Task: estimate the LDA result for Al1 B2 Lu1 O6 (R$\bar{3}$).
Answer: calculated bandgap energy 5.65 eV

Task: estimate the LDA result for HfO2 (C2/m).
Answer: calculated bandgap energy 4.77 eV
Measurements on HfO2 (phase not stated) find a band gap of 5.65 eV (indirect).

Task: estimate the DD-RSH-CAM result for ScAlN2 (Pmmn) (+1.5% uniaxial strain along [100]).
Answer: calculated bandgap energy 2.32 eV

Q: What does DD-RSH-CAM give for ordered ZnSiP$_{0.5}$As$_{1.5}$ (C2)?
A: The calculated bandgap energy is 1.82 eV.

Q: What does HSE06 give for L12 MnNi3 (Pm-3m) (+1.6% biaxial strain in the (001) plane, other dimensions held)?
A: The calculated bandgap energy is 0.00 eV.
Measurements on unstrained MnNi3 (ordered fcc, Pm-3m) find a band gap of 0 eV (metallic, no gap).

Task: estimate the LDA result for Cd2MnI6 (P-31m).
Answer: calculated bandgap energy 1.02 eV

Q: What does optB88-vdW give for Ag1 Al1 S4 Zn2 (I$\bar{4}$2m)?
A: The calculated bandgap energy is 1.85 eV.

Task: estimate the HSE06 result for Rh1 Si1 Y2 (Amm2).
Answer: calculated bandgap energy 0.00 eV

Q: What does HSE06 give for Be1 Cu2 Ge1 S3 Se1 (Cm)?
A: The calculated bandgap energy is 1.33 eV.

Task: estimate the r²SCAN result for O6 P1 Sc1 Sr2 (I4/mmm) (on the lattice of Sr2ScSbO6).
Answer: calculated bandgap energy 3.52 eV

Task: estimate the HSE12s result for SrZn2GaSi (I4mm) (+1.6% uniaxial strain along [100]).
Answer: calculated bandgap energy 0.00 eV

Q: What does HSE06 give for Al1 In2 P2 Sb1 (Cm) (on the lattice of In2AlP2As)?
A: The calculated bandgap energy is 1.18 eV.

Q: What does HSE06 give for Cu2 Mg1 S2 Se2 Si1 (Fmm2)?
A: The calculated bandgap energy is 2.44 eV.

Task: estimate the r²SCAN result for Ni3 Ti4 W1 (P4/mmm).
Answer: calculated bandgap energy 0.00 eV

Task: estimate the HSE06 result for PdPtNi2GeSi (P4mm) (-0.8% uniaxial strain along [110]).
Answer: calculated bandgap energy 0.00 eV

Task: estimate the HSE12s result for At2 Cl2 Cs2 Pb1 (I4/mmm) (at 1.5 GPa).
Answer: calculated bandgap energy 2.83 eV